First-principles data

* Ni2Si [Pnma, no. 62], P on Si's site near Si on Ni's site, replacing one 4c Ni atom whose nearest neighbor is Si at 2.32 Å: RPBE (remark: not checked against measurements) E_f − E_f(P_Ni) at the 4c Ni site whose nearest neighbor is Si at 2.32 Å -0.31 eV